r²SCAN+rVV10 gives LiPaBr6 [C2] a Bader partial charge averaged over Li sites of 0.91 e, a Bader partial charge averaged over Pa sites of 2.43 e and a Bader partial charge averaged over Br sites of -0.56 e.
r²SCAN gives Ca5Au6 [Immm, no. 71] a Bader partial charge averaged over Ca sites of 1.42 e and a Bader partial charge averaged over Au sites of -1.18 e.
r²SCAN predicts that La12ZrIn3 [P4/mmm] has a Bader partial charge averaged over La sites of 0.50 e, a Bader partial charge averaged over Zr sites of -0.94 e and a Bader partial charge averaged over In sites of -1.69 e.
r²SCAN+rVV10 predicts that Tl2HfBr4Cl2 [C2/m] has a Bader partial charge averaged over Tl sites of 0.76 e, a Bader partial charge averaged over Hf sites of 2.38 e, a Bader partial charge averaged over Br sites of -0.63 e and a Bader partial charge averaged over Cl sites of -0.69 e.
r²SCAN+rVV10 predicts that C12H11BrO4 [P-1] has a Bader partial charge averaged over C sites of 0.32 e, a Bader partial charge averaged over H sites of 0.09 e, a Bader partial charge averaged over O sites of -1.16 e and a Bader partial charge averaged over Br sites of -0.21 e.
r²SCAN predicts that HfCoZn [Cmcm, no. 63] has a Bader partial charge averaged over Hf sites of 1.48 e, a Bader partial charge averaged over Co sites of -1.24 e and a Bader partial charge averaged over Zn sites of -0.24 e.
r²SCAN predicts that Y3Zn2 [P4/mmm, no. 123] has a Bader partial charge averaged over Y sites of 1.09 e and a Bader partial charge averaged over Zn sites of -1.55 e.
r²SCAN gives KGd2NbO6 [C2/m, no. 12] a Bader partial charge averaged over K sites of 0.83 e, a Bader partial charge averaged over Gd sites of 2.18 e, a Bader partial charge averaged over Nb sites of 2.72 e and a Bader partial charge averaged over O sites of -1.32 e.
r²SCAN predicts that Sc13Ag2 [P-1, no. 2] has a Bader partial charge averaged over Sc sites of 0.47 e and a Bader partial charge averaged over Ag sites of -2.54 e.
r²SCAN gives Y2Ni17 [R-3m] a Bader partial charge averaged over Y sites of 1.77 e and a Bader partial charge averaged over Ni sites of -0.21 e.
r²SCAN predicts that Nb6Ni16Ge7 [Fm-3m] has a Bader partial charge averaged over Nb sites of 1.16 e, a Bader partial charge averaged over Ni sites of -0.38 e and a Bader partial charge averaged over Ge sites of -0.12 e.
r²SCAN+rVV10 predicts that C5H2AgN5 [Pna21] has a Bader partial charge averaged over Ag sites of 0.65 e, a Bader partial charge averaged over C sites of 0.94 e, a Bader partial charge averaged over N sites of -1.26 e and a Bader partial charge averaged over H sites of 0.47 e.
r²SCAN+rVV10 predicts that BaPtTe [P-6m2, no. 187] has a Bader partial charge averaged over Ba sites of 1.36 e, a Bader partial charge averaged over Pt sites of -0.93 e and a Bader partial charge averaged over Te sites of -0.43 e.
r²SCAN+rVV10 gives Hg3ReF6 [C2/m, no. 12] a Bader partial charge averaged over Hg sites of 0.32 e, a Bader partial charge averaged over Re sites of 2.92 e and a Bader partial charge averaged over F sites of -0.64 e.
r²SCAN+U predicts that Zn2FeWO6 [P21/c] has a Bader partial charge averaged over Zn sites of 1.38 e, a Bader partial charge averaged over Fe sites of 1.51 e, a Bader partial charge averaged over W sites of 3.21 e and a Bader partial charge averaged over O sites of -1.25 e.
r²SCAN gives Sc3Ir4Ga [R-3m, no. 166] a Bader partial charge averaged over Sc sites of 1.63 e, a Bader partial charge averaged over Ir sites of -1.37 e and a Bader partial charge averaged over Ga sites of 0.62 e.
r²SCAN predicts that Sr2Ca3Au2 [C2/m, no. 12] has a Bader partial charge averaged over Sr sites of 1.12 e, a Bader partial charge averaged over Ca sites of 0.90 e and a Bader partial charge averaged over Au sites of -2.46 e.
r²SCAN gives MgHfMoO6 [P42nm, no. 102] a Bader partial charge averaged over Mg sites of 1.77 e, a Bader partial charge averaged over Hf sites of 2.74 e, a Bader partial charge averaged over Mo sites of 2.94 e and a Bader partial charge averaged over O sites of -1.24 e.
r²SCAN+rVV10 predicts that C13H18N2O4 [Cc, no. 9] has a Bader partial charge averaged over C sites of 0.23 e, a Bader partial charge averaged over H sites of 0.27 e, a Bader partial charge averaged over O sites of -1.29 e and a Bader partial charge averaged over N sites of -1.37 e.
r²SCAN+rVV10 gives CsYZnTe3 [Cmcm] a Bader partial charge averaged over Cs sites of 0.79 e, a Bader partial charge averaged over Y sites of 1.87 e, a Bader partial charge averaged over Zn sites of 0.53 e and a Bader partial charge averaged over Te sites of -1.06 e.
r²SCAN predicts that BaAuGe [P63/mmc, no. 194] has a Bader partial charge averaged over Ba sites of 1.33 e, a Bader partial charge averaged over Au sites of -0.92 e and a Bader partial charge averaged over Ge sites of -0.40 e.
r²SCAN predicts that Y2Co2Te [P63/mmc, no. 194] has a Bader partial charge averaged over Y sites of 1.71 e, a Bader partial charge averaged over Co sites of -1.02 e and a Bader partial charge averaged over Te sites of -1.37 e.
r²SCAN+rVV10 gives Na3PTe4 [I-43m] a Bader partial charge averaged over Na sites of 0.85 e, a Bader partial charge averaged over P sites of -0.23 e and a Bader partial charge averaged over Te sites of -0.58 e.
r²SCAN gives Ca8Zn2In [Imm2, no. 44] a Bader partial charge averaged over Ca sites of 1.16 e, a Bader partial charge averaged over Zn sites of -3.04 e and a Bader partial charge averaged over In sites of -3.17 e.
r²SCAN+rVV10 predicts that C7H7N3O2S [P-1, no. 2] has a Bader partial charge averaged over C sites of 0.22 e, a Bader partial charge averaged over H sites of 0.27 e, a Bader partial charge averaged over O sites of -0.52 e, a Bader partial charge averaged over N sites of -0.77 e and a Bader partial charge averaged over S sites of -0.09 e.
r²SCAN+rVV10 predicts that Ba3GdInS6 [R-3c, no. 167] has a Bader partial charge averaged over Ba sites of 1.49 e, a Bader partial charge averaged over Gd sites of 1.90 e, a Bader partial charge averaged over In sites of 1.39 e and a Bader partial charge averaged over S sites of -1.30 e.
r²SCAN predicts that Zr2AgAl3 [R-3m, no. 166] has a Bader partial charge averaged over Zr sites of 1.07 e, a Bader partial charge averaged over Ag sites of -2.05 e and a Bader partial charge averaged over Al sites of -0.03 e.
r²SCAN gives Ca2Co2RhIr2B4 [Fmmm, no. 69] a Bader partial charge averaged over Ca sites of 1.40 e, a Bader partial charge averaged over Co sites of 0.01 e, a Bader partial charge averaged over Rh sites of -0.75 e, a Bader partial charge averaged over Ir sites of -0.86 e and a Bader partial charge averaged over B sites of -0.09 e.
r²SCAN predicts that CoNi6Sn [P-6m2, no. 187] has a Bader partial charge averaged over Co sites of 0.26 e, a Bader partial charge averaged over Ni sites of -0.14 e and a Bader partial charge averaged over Sn sites of 0.57 e.
r²SCAN predicts that FeNi3Al4 [P4/mmm, no. 123] has a Bader partial charge averaged over Fe sites of -1.34 e, a Bader partial charge averaged over Ni sites of -1.91 e and a Bader partial charge averaged over Al sites of 1.76 e.
r²SCAN gives Zr4NiRu3 [Pmmm, no. 47] a Bader partial charge averaged over Zr sites of 1.50 e, a Bader partial charge averaged over Ni sites of -1.15 e and a Bader partial charge averaged over Ru sites of -1.62 e.
r²SCAN gives CrAm6Si2S14 [P3, no. 143] a Bader partial charge averaged over Cr sites of 1.36 e, a Bader partial charge averaged over Am sites of 1.76 e, a Bader partial charge averaged over Si sites of 2.72 e and a Bader partial charge averaged over S sites of -1.24 e.